Q: What does r²SCAN give for LaN4Rb2Re in I-4 (under an applied pressure of 0.5 GPa)?
A: The V/N is 21.2 Å³/atom.

Q: What does r²SCAN+rVV10 give for Cl2FeN3SSe in P-1?
A: The magnetic moment per atom is 0.38 μB per atom.

Task: estimate the TASK result for AlGaS2Te in P4_3.
Answer: mh* (harmonic average over directions) 1.925 mₑ

Q: What does MACE-MPA-0 (machine-learned potential) give for MgPb3SnTe5 in R3m?
A: The incompressibility is 39 GPa.

Task: estimate the PET-OMat-S (machine-learned potential) result for Bi2Cs2Ni in Cmcm (remark: without LO-TO splitting).
Answer: highest-frequency Γ mode without LO–TO splitting 226 cm-1

Task: estimate the SevenNet-l3i5 (machine-learned potential) result for PTi3 in I-4.
Answer: formation energy from the elements -0.90 eV per atom

Task: estimate the r²SCAN result for CaLa2O4 in Fd-3m (at the lattice parameters of CaY2O4).
Answer: G_VRH 8.34 GPa, Hill-averaged Young's modulus 24.63 GPa, elastic stiffness c11 185.4 GPa, elastic stiffness c12 183.5 GPa and elastic stiffness c44 23.42 GPa

Q: What does SCAN give for BaIn2O4 in I4/mmm (remark: doubtful: it includes the strain energy of another functional's geometry)?
A: The formation energy from the elements is -2.04 eV per atom.

Q: What does GAM give for Cd2Be4Se3Te3 in P3m1 (+1.6% biaxial strain in the (0001) plane)?
A: The V/N is 25.8 Å³/atom.

Q: What does PBEsol give for Bi2CuO6Pb in R3?
A: The density of states N(E) averaged over approximately EF ± 0.4 eV is 0.402 states/eV per atom.

Task: estimate the HSE06 result for AlCo2Cu2Ir in Imm2 (under an applied pressure of 6 GPa).
Answer: density of states N(E) averaged over approximately EF ± 0.2 eV 0.260 states/eV per atom, spin polarization P close to the Fermi level -7.07 % and largest atomic spin magnetic moment 2.182 Bohr magnetons

Task: estimate the optB86b-vdW+SOC result for BaCeCo2O6 in P4/mmm.
Answer: density of states N(E) averaged over approximately EF ± 0.2 eV 0.927 states/eV per atom and magnitude of the largest atomic orbital magnetic moment 0.084 Bohr magnetons